Calculated properties

GGA-PBE gives NaCl-type YBi a K$_{0}$ of 55 GPa.
MEAM (force field) gives MnCoFe$_{6}$ (space group Pmm2) (at 8 GPa) a V/N of 11.3 Å^3/atom.
MACE-MPA-0 (machine-learned potential) predicts that AgCu$_{5}$Sn$_{2}$ (space group Pm) has an enthalpy of formation of 0.04 eV per atom.
GGA-PBEsol gives a sheet of MoSe$_{2}$ (uniaxial ΔL/L$_{0}$ = -1.2% along the in-plane direction orthogonal to a shortest lattice vector) an orientationally averaged effective hole mass (harmonic average) of 0.661 mₑ, a strain energy of 1.665 meV atom⁻¹ and a uniaxial stress (tension positive) of -1.418 N/m.
DFT-LDA gives FePd (space group R$\bar{3}$m) ((0001) biaxial strain, ε = -2%) an electronic density of states near the Fermi level (within about 0.2 eV) of 0.802 states/eV per atom, an avg. Fermi velocity v$_{F}$ of 4.199 10⁵ m/s, a spin polarization near E$_{F}$ of -55.11 % and a highest spin moment of any atom of 2.720 Bohr magnetons. Experimentally, unstrained FePd (CuAuI type, P4/mmm) has an ordered moment of 2.85 μB (for Fe).
r2SCAN+D3(BJ) gives ordered WS$_{1.5}$Se$_{0.5}$ (space group P2/m) a V/N of 18.6 Å^3/atom.
MACE-MPA-0 (machine-learned potential) gives ordered Mg$_{0.5}$Cd$_{0.25}$Zn$_{0.25}$O (space group C2) a K$_{0}$ of 143 GPa.
r²SCAN predicts that Ba2LaRuO6 (space group R-3) has an enthalpy of formation of -2.71 eV per atom.